Computed values

PBE+D3(BJ) run on MgSiO3(100) surface (C2/m, monoclinic), 20.8-Å-thick slab finished: E_vac − E_VBM = 6.53 eV
PBE run on PbSn2SSe2(10-10) surface (P-3m1, trigonal), 10.9-Å-thick slab finished: E_vac − E_VBM = 4.62 eV
PBE+D3(BJ) run on CdCl2 (R-3m, rhombohedral), 2D sheet, layer count 1 finished: E_vac − E_VBM = 7.99 eV
LDA run on MnPtS4, 2D sheet finished: E_vac − E_VBM = 6.37 eV
HSE06 run on wurtzite InSb (P63mc), (11-20) surface, 9.4 Å film finished: E_vac − E_VBM = 5.14 eV; vs experiment: InSb (F-43m): ionisation energy = 4.77 eV (photothreshold)
PBEsol run on ordered Ge0.5Si0.5O2(100) surface (Pmn21, orthorhombic), 6.9-Å-thick slab finished: E_vac − E_VBM = 6.83 eV
PBE run on SnZnS2, In substituting for Sn in a sheet, 11.1% In (remark: doubtful) finished: E_vac − E_VBM = 5.60 eV
PBE+D3(BJ) run on MgZnO2 (P4/mmm), (110) surface, 10.6 Å film finished: E_vac − E_VBM = 4.46 eV
r²SCAN run on AlNbO4(010) surface (Pbcn, orthorhombic), 16.9-Å-thick slab finished: E_vac − E_VBM = 7.08 eV
HSE06 run on MnZnBr4 (P2/m), sheet, 1 layer finished: E_vac − E_VBM = 7.26 eV
r²SCAN run on YNbO4(001) surface (P2/c, monoclinic), 10.5-Å-thick slab finished: E_vac − E_VBM = 7.49 eV
LDA run on BiSbTe3 (R3m, rhombohedral), 2D sheet, 2-layer stack finished: E_vac − E_VBM = 5.07 eV
PBE run on CuPt-ordered In0.5Ga0.5P(11-20) surface (R3m, rhombohedral), 4.1-Å-thick slab finished: E_vac − E_VBM = 5.53 eV
HSE06@PBE run on Sb2TeSe2, 2D sheet finished: E_vac − E_VBM = 5.21 eV
PW91 run on 4H-Ge(0001) surface, slab thickness 6.7 Å, H-passivated finished: E_vac − E_VBM = 4.72 eV
WC run on InBPSb(11-20) surface (P3m1, trigonal), 7.8-Å-thick slab finished: E_vac − E_VBM = 4.68 eV